Computed values

Formula	Space group	System	Functional	Remark	Result	measured
cubic Laves phase YAl2	-	-	LDA	-	density of states within about 0.2 eV of the Fermi level 0.601 states/eV per atom	-
In2B3As2Sb3	Cm, no. 8	-	r²SCAN	-	density of states within about 0.2 eV of the Fermi level 0.323 states/eV per atom	-
TaRu3	Pm-3m, no. 221	-	LDA	-	density of states within about 0.2 eV of the Fermi level 1.154 states/eV per atom; mean Fermi velocity 4.685 10⁵ m/s	-
W3Ge2Si4	I4/mmm, no. 139	-	r²SCAN	-	density of states within about 0.2 eV of the Fermi level 0.103 states/eV per atom	-
TiW2N3	I4/mmm	on the lattice of ZrW2N3	r²SCAN	-	density of states within about 0.2 eV of the Fermi level 0.535 states/eV per atom	-
ZnCdW2O6	R32, no. 155	-4.5% biaxial strain in the (0001) plane	PBEsol	-	density of states within about 0.2 eV of the Fermi level 0.477 states/eV per atom; energy relative to the unstrained cell 24.10 meV/atom; mean in-plane stress, positive in tension -5.034 GPa	-
InGaAsSb	R3m, no. 160	-	r²SCAN	-	density of states within about 0.2 eV of the Fermi level 0.081 states/eV per atom	-
Ni4GeSi	P-6m2	at 3 GPa	PBE	-	density of states within about 0.2 eV of the Fermi level 0.594 states/eV per atom	-
IrPt2NiSi4	Pm, no. 6	-0.5% biaxial strain in the (010) plane	PBEsol	-	density of states within about 0.2 eV of the Fermi level 0.246 states/eV per atom; energy relative to the unstrained cell 0.625 meV/atom; mean in-plane stress, positive in tension -1.328 GPa	-
W2PtNi	Pmmm, no. 47	+1.5% biaxial strain in the (001) plane, other dimensions held	PBEsol	-	density of states within about 0.2 eV of the Fermi level 0.812 states/eV per atom; mean Fermi velocity 3.513 10⁵ m/s; energy relative to the unstrained cell 13.95 meV/atom; mean in-plane stress, positive in tension 10.24 GPa	-
ordered MnCd0.5Zn0.5	P4/mmm, no. 123	-	RPBE	-	density of states within about 0.2 eV of the Fermi level 0.819 states/eV per atom; mean Fermi velocity 3.287 10⁵ m/s; spin polarisation near the Fermi level -60.66 %; largest spin moment on one atom 3.288 μB	-
Fe3CoPtNi	P3m1, no. 156	-2.25% biaxial strain in the (0001) plane	PBE	-	density of states within about 0.2 eV of the Fermi level 0.901 states/eV per atom; spin polarisation near the Fermi level -21.59 %; largest spin moment on one atom 2.611 μB	-
NbNiAl2	I-4m2, no. 119	+1% uniaxial strain along [100]	revTPSS	-	density of states within about 0.2 eV of the Fermi level 0.848 states/eV per atom; mean Fermi velocity 2.902 10⁵ m/s; energy relative to the unstrained cell 0.231 meV/atom; uniaxial stress, positive in tension 0.530 GPa	-
TaMo3CN	Cm	+2.25% biaxial strain in the (001) plane, other dimensions held	r²SCAN	-	density of states within about 0.2 eV of the Fermi level 0.550 states/eV per atom; energy relative to the unstrained cell 24.51 meV/atom; mean in-plane stress, positive in tension 13.29 GPa	-
CaGaAl2As	P3m1, no. 156	-3% uniaxial strain along [0001], other dimensions held	revTPSS	-	density of states within about 0.2 eV of the Fermi level 0.225 states/eV per atom	-
ZrTaGe2Si2	C2	-	PBE	-	density of states within about 0.2 eV of the Fermi level 0.276 states/eV per atom	-
ordered InSe0.75S0.25	Pm-3m, no. 221	-1.5% uniaxial strain along [111]	r²SCAN	-	density of states within about 0.2 eV of the Fermi level 0.474 states/eV per atom; energy relative to the unstrained cell 0.485 meV/atom; uniaxial stress, positive in tension -0.505 GPa	-
hcp Fe	-	-	revPBE	doubtful	density of states within about 0.2 eV of the Fermi level 1.252 states/eV per atom; mean Fermi velocity 3.618 10⁵ m/s	-
TiNbC2	P4/mmm, no. 123	-	revTPSS	-	density of states within about 0.2 eV of the Fermi level 0.315 states/eV per atom; mean Fermi velocity 6.337 10⁵ m/s	-
Na5Cd2As3	I4/mmm, no. 139	-	LDA	-	density of states within about 0.2 eV of the Fermi level 0.059 states/eV per atom	-
body-centered cubic Au	-	-	revPBE+SOC	doubtful	density of states within about 0.2 eV of the Fermi level 0.288 states/eV per atom	-
LiCd	Fd-3m, no. 227	on the lattice of LiAl	PBEsol	-	density of states within about 0.2 eV of the Fermi level 0.293 states/eV per atom; mean Fermi velocity 11.08 10⁵ m/s	-
SrAg2Sn2	I4/mmm, no. 139	-	PBEsol	-	density of states within about 0.2 eV of the Fermi level 0.326 states/eV per atom	-
B2 AuCd	Pm-3m	-	PBEsol	-	density of states within about 0.2 eV of the Fermi level 0.247 states/eV per atom; mean Fermi velocity 14.85 10⁵ m/s; elastic constant C11 116.3 GPa; elastic constant C12 118.1 GPa; elastic constant C44 51.98 GPa	C11 90.3 GPa (bcc, ordered, single crystal), C12 82.9 GPa (bcc, ordered, single crystal), C44 43.9 GPa (bcc, single crystal, ordered)
PbSnNSb	P3m1	-	PBEsol	-	density of states within about 0.2 eV of the Fermi level 0.319 states/eV per atom; mean Fermi velocity 9.976 10⁵ m/s	-
SnAs2Se4	I-4m2, no. 119	-	PBE	-	density of states within about 0.2 eV of the Fermi level 0.285 states/eV per atom	-
Ta2NbC3	P-3m1, no. 164	-	WC	-	density of states within about 0.2 eV of the Fermi level 0.319 states/eV per atom	-
ThCu2Sn2	P4/nmm, no. 129	+1% biaxial strain in the (001) plane	PBEsol	doubtful	density of states within about 0.2 eV of the Fermi level 0.342 states/eV per atom	-
CoNiSi4	R-3m, no. 166	+4.5% uniaxial strain along [0001], other dimensions held	LDA	-	density of states within about 0.2 eV of the Fermi level 0.207 states/eV per atom	-
TiAl2	Cmmm	on the lattice of MoAl2	PBE	-	density of states within about 0.2 eV of the Fermi level 0.535 states/eV per atom	-
LaMn2Ni3	P6/mmm, no. 191	-	PBEsol	-	density of states within about 0.2 eV of the Fermi level 0.811 states/eV per atom; spin polarisation near the Fermi level -13.95 %; largest spin moment on one atom 3.069 μB	-
SrCaPd4As4	C2/m, no. 12	-	PBEsol	-	density of states within about 0.2 eV of the Fermi level 0.381 states/eV per atom	-